DFT results

crystal & symmetry & system & functional & distance from the V atom to its nearest neighbour, Si (charge +2) [Å] & distance from the V atom to its nearest neighbour, Si (charge +1) [Å] \\
\hline
diamond cubic Si & Fd-3m, No. 227 & vanadium in an interstitial position & DD-RSH-CAM & 2.48 & 2.47 \\